Simulation summary

Formula, System, Theory, Remark, Result
the gas-phase ligand exchange TiHCpCl2 + SiH4 → TiH2CpCl + SiH3Cl, -, ωB97M-V//ωB97X-D3(BJ), not checked against measurements, "enthalpy change from reactants to products at 298 K 99.2 kJ mol⁻¹; ΔrG(100 °C, 1 bar) 91.3 kJ mol⁻¹; ΔrG(200 °C, 1 bar) 89.0 kJ mol⁻¹; ΔrG(300 °C, 1 bar) 86.6 kJ mol⁻¹; ΔrG(400 °C, 1 bar) 84.2 kJ mol⁻¹"
the gas-phase oxidative addition IrCp + CH4 → IrH(CH3)Cp, -, r2SCAN-D4//ωB97X-D3(BJ), the same calculation in ωB97M-V missed its lab check on transition metals' reaction enthalpies; strong spin-orbit coupling is left out, enthalpy change from reactants to products at 298 K -215.4 kJ mol⁻¹
gas-phase proton-transfer reaction SiHCl3 + CH3CH2OH → SiCl3OCH2CH3 + H2, -, r2SCAN-D4//ωB97X-D3(BJ), -, enthalpy change from reactants to products at 298 K -112.6 kJ mol⁻¹
gas-phase insertion TaH3Cp2 + GeH2 → TaH2(GeH3)Cp2, -, PW6B95-D3(BJ)//ωB97X-D3(BJ), the same calculation in ωB97M-V missed its lab check on transition metals' reaction enthalpies, enthalpy change from reactants to products at 298 K -213.6 kJ mol⁻¹
insertion channel of the gas-phase GeH2 + TaCl5 reaction leading to Ta(GeH2Cl)Cl4, -, r2SCAN-D4//ωB97X-D3(BJ), the same calculation in ωB97M-V missed its lab check on transition metals' reaction enthalpies; the bond is only partly broken in the product, enthalpy change from reactants to products at 298 K -151.6 kJ mol⁻¹
the gas-phase insertion SiH(N(CH3)2)3 + SiF2 → CH3N(CH3)Si(N(CH3)2)(SiHF2)N(CH3)CH3, -, r2SCAN-D4//ωB97X-D3(BJ), -, enthalpy change from reactants to products at 298 K -138.6 kJ mol⁻¹
insertion channel of the gas-phase SiHCl + Ga(CH3)3 reaction leading to Ga(SiHClCH3)(CH3)2, -, PBE0-D3(BJ)//ωB97X-D3(BJ), -, enthalpy change from reactants to products at 298 K -230.1 kJ mol⁻¹
silyl-transfer reaction ReCl5 + SiH4 → Re(SiH3)Cl4 + HCl in the gas phase, -, ωB97M-V//ωB97X-D3(BJ), not checked against measurements; strong spin-orbit coupling is left out, "enthalpy change from reactants to products at 298 K 19.8 kJ mol⁻¹; ΔrG(100 °C, 1 bar) 11.2 kJ mol⁻¹; ΔrG(200 °C, 1 bar) 9.4 kJ mol⁻¹; ΔrG(300 °C, 1 bar) 7.5 kJ mol⁻¹; ΔrG(400 °C, 1 bar) 5.6 kJ mol⁻¹"
the gas-phase abstraction Co(tmeda)Cl2 + NH2 → Co(CH3N(CH2)CH2CH2N(CH3)CH3)Cl2 + NH3, tmeda: tetramethylethylenediamine, PW6B95-D3(BJ)//ωB97X-D3(BJ), the same calculation in ωB97M-V missed its lab check on transition metals' reaction enthalpies; spin-contaminated, enthalpy change from reactants to products at 298 K -95.3 kJ mol⁻¹
gas-phase proton-transfer reaction NbHF4 + H2 → NbH2F3 + HF, -, PW6B95-D3(BJ)//ωB97X-D3(BJ), the same calculation in ωB97M-V missed its lab check on transition metals' reaction enthalpies, enthalpy change from reactants to products at 298 K 162.4 kJ mol⁻¹
gas-phase formation of TaH4Cl and AlH2Cl from TaH3Cl2 and AlH3 via ligand exchange, -, ωB97M-V//ωB97X-D3(BJ), not checked against measurements, "enthalpy change from reactants to products at 298 K 39.8 kJ mol⁻¹; ΔrG(100 °C, 1 bar) 32.3 kJ mol⁻¹; ΔrG(200 °C, 1 bar) 30.1 kJ mol⁻¹; ΔrG(300 °C, 1 bar) 27.8 kJ mol⁻¹; ΔrG(400 °C, 1 bar) 25.5 kJ mol⁻¹"
CpRh(C4H6) + CH3OH gas-phase protolysis to Rh(CH2CHCHCH2)(CH3O) + CpH, -, PW6B95-D3(BJ)//ωB97X-D3(BJ), the same calculation in ωB97M-V missed its lab check on transition metals' reaction enthalpies, enthalpy change from reactants to products at 298 K 180.2 kJ mol⁻¹